formula  space group  method  remark  E_onset (direct absorption, α = 1/μm) [eV]  calculated absorption edge offset above Eg [eV]  E_onset (direct absorption, α = 10/μm) [eV]  absorption coefficient at 589 nm from direct transitions [per μm]  photovoltaic efficiency limit of a 0.5 μm film from direct optical transitions [%]
CsFe(SO4)2  P-3m1  r2SCAN+U shifted to the HSE06 gap  -  3.49  0.17  3.64  0.00  1.5
KAgScCl5  C2/c  r2SCAN+rVV10 shifted to the HSE06 gap  -  4.37  0.14  4.71  0.00  0.0
Sr(H2PO4)2  P1  r2SCAN+rVV10 shifted to the HSE06 gap  -  8.31  0.71  9.39  0.00  0.0
NaGeCl3  P21/c  r2SCAN+rVV10 shifted to the HSE06 gap  -  4.40  0.10  4.42  0.00  0.0
C19H16ClRh  C2  r2SCAN+rVV10 shifted to the HSE06 gap  -  3.08  0.02  3.08  0.00  2.1
Mg2Ta2O7  P-1  r2SCAN shifted to the HSE06 gap  -  5.83  0.25  5.96  0.00  0.0
Tl2Ti(IO3)6  R-3  r2SCAN shifted to the HSE06 gap  -  3.79  0.04  3.96  0.00  0.3
CdSeO4·H2O  P21/c  r2SCAN shifted to the HSE06 gap  -  5.57  0.90  6.12  0.00  0.0
BaTaF7  P21/c  r2SCAN shifted to the HSE06 gap  -  7.16  0.38  8.63  0.00  0.0
C12H9CoO4  C2/c  r2SCAN+rVV10 shifted to the HSE06 gap  -  4.20  0.10  4.75  0.00  0.0
Rb2HoYO4  P-3m1  r2SCAN shifted to the HSE06 gap  4f levels left out  5.37  0.04  5.59  0.00  0.0
Ba2SnF8  C2/m  r2SCAN shifted to the HSE06 gap  -  7.19  0.47  8.64  0.00  0.0
CsRb2Tl3F6  C2/m  r2SCAN shifted to the HSE06 gap  -  4.75  0.15  5.04  0.00  0.0
C6H14N4S2  P-1  r2SCAN+rVV10 shifted to the HSE06 gap  -  5.60  0.03  5.82  0.00  0.0
nitromagnesite (Mg(NO3)2·6H2O)  -  r2SCAN+rVV10 shifted to the HSE06 gap  -  5.86  0.17  6.58  0.00  0.0
CsHI  Immm  r2SCAN shifted to the HSE06 gap+SOC  -  4.85  0.04  5.26  0.00  0.0